SnSiO4 (I41md), -1.2% biaxial strain in the (001) plane | HSE06@PBE | computed band gap: 4.5 eV
Ti6CN5 (C2/m), -1% biaxial strain in the (100) plane | PBEsol | atomic volume: 9 Å^3/atom
SnSi3Ge4 (P3m1), +1% biaxial strain in the (11-20) plane | GFN1-xTB (tight binding) | atomic volume: 25 Å^3/atom
lithium metaplumbate (Cmc21) | PBE (remark: doubtful: it includes the strain energy of another functional's geometry) | formation enthalpy: -1.4 eV atom⁻¹